Calculated properties

Task: estimate the PBEsol result for a neutral Mg antisite on the In site in Ca3Mg3In2 [#189] (24-atom supercell, elemental reference states).
Answer: defect formation energy 0.96 eV

Q: What does r²SCAN+SOC give for neutral N in an interstitial position in Ca5Y3S8 [#166] (32-atom supercell, elemental reference states) (remark: doubtful)?
A: The defect formation energy is 0.55 eV.

Q: What does r²SCAN give for a neutral Ar interstitial in 2H-WS2 [P63/mmc] (24-atom cell, W-rich) (remark: doubtful: it includes the strain energy of another functional's geometry)?
A: The defect formation energy is 3.79 eV.

Task: estimate the HSE06 result for the neutral Cu vacancy (site 4 of 6) in Cu11Ga3 [#6] (supercell size: 28 atoms, chemical potential limit: Ga-rich) (remark: doubtful: it includes the strain energy of another functional's geometry).
Answer: defect formation energy 0.63 eV